compound & space group & case & expt. & theory & remark & surface energy [J/m2] \\
\hline
TiV$_{4}$Si$_{3}$(101) & No. 140 & 8.5 Å thin film & - & DFT-r2SCAN & doubtful: it includes the strain energy of another functional's geometry & 2.15 \\
half-Heusler MgCuSn(110) & - & 6.5 Å thin film & - & DFT (LDA) & doubtful: it includes the strain energy of another functional's geometry & 1.10 \\
ordered MoAs$_{0.5}$P$_{0.5}$(010) & No. 26 & 19.2 Å thin film & - & DFT-PBE & - & 2.16 \\
Cd2ZnS2Se & I-4m2 & (100) surface, 8.1 Å film & - & vdW-DF-cx & doubtful: it includes the strain energy of another functional's geometry & 0.52 \\
CdHgSSe(11$\bar{2}$0) & No. 160 & 6.5 Å thin film & - & PET-OMAD-S (machine-learned potential) & - & 0.31 \\
chalcopyrite AgGaS2 & I-42d & (110) surface, 4.1 Å film & - & PET-MAD-S 1.6 (machine-learned potential) & - & 0.40 \\
beta-LiAsSe$_{2}$(010) & - & 13.5 Å thin film & - & revPBE+D3(BJ) & doubtful: it includes the strain energy of another functional's geometry & 0.52 \\
MgO(110) & No. 225 & 8.8 Å thin film & MgO (Fm-3m): mean surface energy 1 J/m² (298 K, in vacuum or inert gas) & DFT-PBEsol & doubtful: it includes the strain energy of another functional's geometry & 2.34 \\
CdSb(001) & No. 61 & 4.3 Å thin film & - & revPBE & doubtful: it includes the strain energy of another functional's geometry & 0.18 \\
η2-AlCu(100) & - & 10.9 Å thin film & - & DFT-PBE & - & 1.49 \\
TiSe(10$\bar{1}$0) & No. 194 & 8.7 Å thin film & - & DFT (LDA) & doubtful: it includes the strain energy of another functional's geometry & 1.21 \\
C14 Be$_{2}$Fe(10$\bar{1}$0) & - & 7.2 Å thin film & - & DFT-PBEsol & - & 3.22 \\
ordered Cs$_{0.25}$K$_{0.75}$Cl(11$\bar{2}$0) & No. 166 & 11.6 Å thin film & - & PET-OMat-S (machine-learned potential) & - & 0.21 \\
TiSiO$_{4}$(100) & No. 31 & 5.7 Å thin film & - & DFT-PBE & - & 0.61 \\
MgReN$_{2}$(11$\bar{2}$0) & No. 194 & 7.2 Å thin film & - & DFT-r2SCAN & - & 1.37 \\
KSbS$_{2}$(001) & No. 15 & 14.8 Å thin film & - & MACE-MPA-0 (machine-learned potential) & - & 0.12 \\
Mn3Sn & P63/mmc & (0001) surface, 4.2 Å film & - & DFT-PBE & doubtful: it includes the strain energy of another functional's geometry & 1.20 \\
PtPdGe$_{2}$(010) & No. 31 & 17.4 Å thin film & - & DFT-PBE & - & 1.29 \\
ordered Ta$_{0.5}$Nb$_{0.5}$(100) & No. 11 & 11.2 Å thin film & - & vdW-DF-C09 & doubtful: it includes the strain energy of another functional's geometry & 3.09 \\
MoPt2-type VPt$_{2}$(001) & No. 71 & 12.6 Å thin film & - & PET-MAD-S 1.6 (machine-learned potential) & - & 2.15 \\
In$_{3}$Ga$_{2}$P$_{3}$As$_{2}$(010) & No. 44 & 4.0 Å thin film & - & DFT-r2SCAN & doubtful: it includes the strain energy of another functional's geometry & 0.56 \\
Mg$_{2}$ZnO$_{3}$(010) & No. 71 & 4.3 Å thin film & - & SevenNet-l3i5 (machine-learned potential) & - & 0.77 \\
B2 FeCo & Pm-3m & (110) surface, 16.1 Å film & - & EAM (force field) & - & 1.75 \\
CoPd & Pmmn & (100) surface, 6.6 Å film & - & PET-OMat-S (machine-learned potential) & - & 1.76 \\
NbReSi(10$\bar{1}$0) & No. 189 & 17.9 Å thin film & - & AM05 & doubtful: it includes the strain energy of another functional's geometry & 3.00 \\
BaAu$_{2}$(11$\bar{2}$0) & No. 191 & 9.6 Å thin film & - & PET-OMat-S (machine-learned potential) & - & 0.53 \\
alpha-Ti$_{3}$O$_{5}$(001) & - & 9.9 Å thin film & - & DFT-PBEsol & - & 1.11 \\
AuAg(010) & No. 59 & 12.1 Å thin film & - & PBE+D3(BJ) & doubtful: it includes the strain energy of another functional's geometry & 1.56 \\
ordered Ga$_{0.8}$Al$_{0.2}$Sb(11$\bar{2}$0) & No. 160 & 6.6 Å thin film & - & DFT-PBE & - & 0.49 \\
ordered Hf$_{0.5}$Zr$_{0.5}$C(100) & No. 129 & 9.8 Å thin film & - & DFT-PBE & doubtful: it includes the strain energy of another functional's geometry & 3.45 \\
Ta$_{2}$NbN$_{3}$(10$\bar{1}$0) & No. 189 & 4.5 Å thin film & - & DFT-PBE & doubtful: it includes the strain energy of another functional's geometry & 3.39 \\
RuFe & Pm-3m & (110) surface, 6.3 Å film & - & CHGNet 0.3.0 (machine-learned potential) & - & 1.20 \\